transition state for diffusion of N into the stepped Ir(211) surface, 1.4 N atoms/nm², between its most stable site on the surface and that up to 2.15 Å deep by rev-vdW-DF2 => N vibrational frequency (lower of two transverse modes, frozen lattice) 453 cm-1, vibrational wavenumber of N in the frozen host (upper of two modes normal to the path) 831 cm-1
the transition state for diffusion of N into the Ru(0001) surface, 1.7 N atoms/nm², between its most stable site up to 2.15 Å deep and that 2.15 to 4.3 Å deep by rev-vdW-DF2 => N vibrational frequency (lower of two transverse modes, frozen lattice) 779 cm-1, vibrational wavenumber of N in the frozen host (upper of two modes normal to the path) 781 cm-1
subsurface interstitial N under the Rh(111) surface, the most weakly bound atom of an adsorbed layer of 10.6 N atoms/nm² (6 per cell), with the others left on the surface, most stable site 2.15 to 4.3 Å deep by rev-vdW-DF2 => lowest of the three N normal-mode frequencies in a rigid host 438 cm-1, frequency ν of the second stiffest of the three localized N modes with the host held fixed 476 cm-1, N local vibrational mode (LVM) frequency, highest of three, host frozen 499 cm-1